DFT results

Compound & System & Method & Adsorption energy of H2O calculated with the RPBE functional [eV] \\
\hline
(10-10)-oriented CaCu5-type lanthanum pentanickel surface & slab: large & RPBE & -0.44 \\